DFT results

Compound, Space group, System, Method, Result, expt.
Ga2SrAs2, "P2/m, no. 10", -, r2SCAN, modulus of elasticity in shear 41 GPa; E 99 GPa, -
Ga5NiGd, "P4/mmm, no. 123", -, r2SCAN, modulus of elasticity in shear 49 GPa; E 124 GPa, -
W2GdRbO8, "C2/c, no. 15", -, r²SCAN+U+rVV10, modulus of elasticity in shear 51 GPa; E 133 GPa, -
InCuTeS, "I212121, no. 24", -, HSE06, computed bandgap energy 0.78 eV, -
Bi2Ir, "P21/c, no. 14", -, r²SCAN+rVV10, modulus of elasticity in shear 58 GPa; E 147 GPa, -
Co2Y5Te2, "Cmcm, no. 63", -, r2SCAN, cell volume per atom 25.2 Å³/atom, -
SnHgAg2Se4(110) surface, "Pmn21, no. 31", -, PBEsol, γ_surf 0.17 J/m^2, -
Ir2Ni3, "R-3m, no. 166", -, r2SCAN, mean energy for a set of vacant lattice sites 1.71 eV, -
Hf5ZrN6, C2/m, -, r2SCAN, modulus of elasticity in shear 165 GPa; E 413 GPa, -
Nb5Si3 (pentaniobium trisilicide), "P63/mcm, no. 193", (11-22) surface, r2SCAN, γ_surf 2.15 J/m^2, -
CdAs2O6 (cadmium metaarsenate), "P-31m, no. 162", -, "G0W0@r²SCAN, before the exciton", "computed Eg (G0W0, no excitonic correction) 4.92 eV", -
ordered Mg0.25Hg0.25Zn0.5S, "I-42m, no. 121", -, r2SCAN, mass per unit volume 4.62 g/cc; E_compound − E_competing phases 30 meV per atom; crystal binding energy relative to isolated atoms 3.04 eV atom⁻¹, -
Ga6Co5, "Immm, no. 71", -, PBEsol, mass per unit volume 8.83 g/cc; E_compound − E_competing phases 5 meV per atom; D(EF) 0.49 per eV per atom, -
ordered Mg0.2Zn0.8Te(01-11) surface, "P3m1, no. 156", -, r2SCAN, γ_surf 0.35 J/m^2, -
K2CuP, Cmcm, -, r²SCAN+rVV10, modulus of elasticity in shear 13 GPa; E 34 GPa, -
MoP2, Cmc21, (010) surface, r2SCAN, r2SCAN-calculated adsorption energy E_ads for CO -1.22 eV, -
Hf2Ti3Ge4, P21/c, -, r2SCAN, mass per unit volume 8.70 g/cc; E_compound − E_competing phases -57 meV per atom; crystal binding energy relative to isolated atoms 5.53 eV atom⁻¹; D(EF) 0.60 per eV per atom, -
Ti2Mo2C3, R-3m, -, r2SCAN, ΔHf -0.63 eV atom⁻¹, -
In2Ni9Gd, "P4/mbm, no. 127", -, r2SCAN, bulk modulus K 155 GPa, -
Bi2CaS4, "R-3m, no. 166", "neutral V_S, S-rich chemical potentials", HSE06+D3, energy of formation 2.07 eV, -
Cr5Si3, "I4/mcm, no. 140", spin polarisation off, r2SCAN, ΔHf -0.13 eV atom⁻¹, "Cr5Si3 (tetragonal, I4/mcm): formation enthalpy = -211.3 kJ/mol (298 K)"
B20 cobalt monogermanide, -, -, r2SCAN, ΔHf -0.02 eV atom⁻¹, -
BiInTe, P-3m1, -, HSE06, cell volume per atom 37.8 Å³/atom, -
Mg4ZnS5, I-4m2, -, r2SCAN, magnetization M 0.00 μB/atom, -
Cu8Al15RhO32, C2/m, -, r²SCAN+U, maximum local moment m_max 0.74 Bohr magnetons; saturation magnetic polarisation Js 0.00 T; magnetic energy difference ΔE = E_other − EFM (lowest-energy other order) -4 meV per magnetic atom, -
La3Si(011) surface, "Pnma, no. 62", -, r2SCAN, E_vac − EF 2.69 eV, -
Ag3Mg5, "I4/mcm, no. 140", -, r2SCAN, ΔHf -0.16 eV atom⁻¹, -
CoFe2(116) surface, "I4/mmm, no. 139", -, r2SCAN, E_vac − EF 4.13 eV, -
BeCu2SiTe4, "I-4, no. 82", -, "the study of doping limits (r²SCAN+rVV10, against HSE06's band edges)", p-type pinning level E_pin − E_VBM -0.17 eV; n-type doping limit (E_CBM − EF) 0.80 eV, -
Be2HgS3, "Fdd2, no. 43", -, r²SCAN+rVV10, effective mass of electrons 0.38 mₑ, -
Zr3Hf4C4N4, "C2/m, no. 12", spin polarisation off, r2SCAN, ΔHf -1.21 eV atom⁻¹, -
Sn3RuMn2, "Cmmm, no. 65", -, r2SCAN, modulus of elasticity in shear 59 GPa; E 147 GPa, -